According to HSE06, Sn substituting for Hf (next to 1 C and 4 N) in Hf₈C₃N₄ (space group C2/m, No. 12) (site fraction 1/16) has a ΔE_sub of 5.5 eV.